SiGeS$_{4}$ (space group I4$_{1}$/a) was studied in HISS+SOC (remark: doubtful: it includes the strain energy of another functional's geometry), where its GeS$_{2}$–SiS$_{2}$ mixing energy (P42/nmc endmembers as reference) equals -4.713 meV atom⁻¹.